Calculated properties

compound & symmetry & method & formation energy referenced to the Amm2 phases of Cs$_{2}$PdBiAs and Rb$_{2}$PdBiAs [meV atom⁻¹] \\
\hline
CsRbPdBiAs & Amm2 & DFT-LDA & -2.119 \\